First-principles data

SnZnMgGeO6 (space group R3) / MACE-MPA-0 (machine-learned potential) / shear modulus (Hill average): 56.47 GPa / Young's modulus (Hill average): 147.9 GPa / elastic constant C11: 269.8 GPa / elastic constant C12: 115.1 GPa / elastic constant C13: 56.80 GPa / elastic constant C33: 197.8 GPa
AuBe5-type ZrNi5 (space group F-43m) / GGA-PBE / largest spin moment on one atom: 0.277 μB
CdSiBi2 (space group I-42d), (110) surface, 6.9 Å film / r²SCAN (remark: doubtful: the gap is so narrow that the bands may be crossed or inverted) / calculated band gap: 0.06 eV
CoTi (space group Pm-3m) / GGA-PBE (remark: doubtful) / density of states within about 0.2 eV of the Fermi level: 1.368 states/eV per atom / mean Fermi velocity: 3.229 10⁵ m/s